{"compound": "reaction Si2H6* → 2 SiH3* on Ni/Si-terminated NiSi(111) precovered with 1.9 (EtCp) per nm²", "system": "surface cell area 1.54 nm²", "method": "RPBE//rev-vdW-DF2", "remark": "the barrier may be far too high, as the top wasn't joined to the reactant; any barrier to entering the layer is left out; no saddle, as the path falls straight to the products", "highest energy on the proposed pathway, relative to the vapor-phase reactant [eV]": 1.25}
{"compound": "AlFI2 adspecies on the Al termination of NiAl(100)", "method": "r²SCAN+rVV10//rev-vdW-DF2", "remark": "the same calculation in rev-vdW-DF2 missed its lab check on binding energies", "ΔG_ads (harmonic approximation, 200 °C, 10 Pa) [eV]": -1.82, "ΔG_ads (harmonic approximation, 300 °C, 10 Pa) [eV]": -1.55, "ΔG_ads (harmonic approximation, 400 °C, 10 Pa) [eV]": -1.29}
{"compound": "diamond (Fd-3m) with Bi on 1.56% of the C sites (2.8×10²¹ cm⁻³)", "system": "periodic array of neutral dopants, at the undoped r2SCAN lattice, no spin-orbit coupling", "method": "LAK on r²SCAN geometries", "remark": "not checked against measurements; its carriers are neither clearly free nor bound; the conduction band edge is ill-defined", "change in energy on doping of the lowest level arising from the conduction band edge splitting [eV]": -0.270, "spectral weight of the lowest sublevel of the split CBM [%]": 39, "change in energy on doping of the second-lowest level arising from the conduction band edge splitting [eV]": -0.190, "spectral weight of the second-lowest level of the split conduction band edge [%]": 44, "energy shift upon doping of the third-lowest level of the split conduction band minimum [eV]": 0.321, "share of spectral weight in the third-lowest sublevel of the split CBM [%]": 7}
{"compound": "a single Co adatom at an A step (with a square microfacet) of Mg(0001)", "method": "RPBE", "remark": "the same calculation in r2SCAN+rVV10 missed its lab check on metal adatoms; the adatom is metastable, as it's lower once it enters or rearranges the surface", "adsorption energy of the adatom attached to the step from the lower terrace, free-atom reference (negative = bound) [eV]": -2.903}
{"compound": "uncovered (111) face of copper", "system": "Si atom (in SiH2; bonded to 2 H, and to 3 Cu of the surface) of the adsorbed product of the step SiH3* → SiH2* + H* (earlier: SiH4 dissociates at its bond to H), surface concentration Γ = 1.14 nm⁻²", "method": "r²SCAN ΔSCF on r²SCAN+rVV10 geometries", "remark": "its lab check passed, but had no case like this; the product may have lower forms", "Si 2p3/2 core-level binding energy (CLBE, Fermi-level reference, aligned to one measured peak) [eV]": 99.16}
{"compound": "dangling bond of N3≡Ga• type near the SiO2 interface with both polar faces of Al0.25Ga0.75N", "system": "0.6 Å into the Al0.25Ga0.75N from interface 1, the metal face, (0001), of Al0.25Ga0.75N against SiO2, total charge 0, reaction: among the atoms of Ga• + H2S, a step that breaks Ga-O and S-H and forms Al-S, Ga-O and O-H", "method": "HISS", "remark": "one path at one site in one model; a more direct path may be much lower; more than one step, with one saddle converged; not checked against measurements", "forward barrier height [eV]": 1.42, "activation energy of the reverse reaction [eV]": 1.50}
{"compound": "4H-SiC", "space_group": "P63mc", "system": "pair made of a vanadium-for-Si substitution and H in an interstitial position, 4H polytype, charge -2, spin 1, on the quasi-cubic site of Si, about Cs symmetry, nucleus: Si with 4 C at 1.83 to 1.90 Å, 3.16 Å from the atom with the most spin, mean of 3 alike", "method": "DD-PBE0 on HSE06 geometries", "remark": "the isotropic part lacks core polarization", "²⁹Si a_iso [MHz]": -16.7, "axial component b of the ²⁹Si hyperfine tensor (A∥ = a + 2b) [MHz]": -0.64}
{"compound": "elementary step *HCOOH → *CHOH + *O on Ru(0001) in the presence of 1.9 adsorbed MeCp per nm²", "system": "surface cell area 1.59 nm²", "method": "optB88-vdW//rev-vdW-DF2", "remark": "the same calculation in rev-vdW-DF2 missed its lab check on clean surfaces' barriers; an adsorbed state may be short-lived", "reverse activation barrier from the separately adsorbed products [eV]": 1.25}
{"compound": "uncovered (111) face of platinum", "system": "reacted NF3 (split into FN (on Pt) and 2 × F (on Pt)), surface concentration Γ = 0.94 nm⁻²", "method": "r²SCAN on r²SCAN+rVV10 geometries", "remark": "other products may be lower", "work function of the adsorbate-covered surface [eV]": 6.49}
{"compound": "unmodified TiN (100) surface", "system": "ordered monolayer of the sulfonic acid C4H10O3S (R-SO3H → RSO3* + ½ H2, R = butyl), coverage 3.2 molecules nm⁻², 2 per surface cell", "method": "optB88-vdW on rev-vdW-DF2 geometries", "remark": "not checked against measurements", "energy change per molecule on reaction of the gas with the uncoated surface (negative if energy is released) [eV]": -3.28}
{"compound": "gaseous GeCl4(py)", "system": "name: tetrachloro(pyridine)germanium", "method": "G0W0@ωB97X-D3(BJ)//ωB97X-D3(BJ)", "remark": "not checked against measurements", "binding energy of occupied level 25 counted down from the HOMO, degenerate levels counted once [eV]": 26.1, "binding energy of occupied level 26 counted down from the HOMO, degenerate levels counted once [eV]": 30.1}
{"compound": "silicon-rich a-SiN:H ([H] = 13 at.%, cell composition Si52N56H16)", "system": "reaction Si-H + HCl → Si-Cl + H2 of one molecule with one Si-H bond, at one 1.48 Å Si–H bond selected for a low transition-state energy, attacked Si coordinated by 1 H and 3 N, leaving H by 1 Si", "method": "PBE0-D3(BJ) on r²SCAN+rVV10 geometries", "remark": "not checked against measurements; the glass is a bond-switching model", "energy of the molecular precursor state relative to the gas-phase molecule plus the empty glass [eV]": -0.41}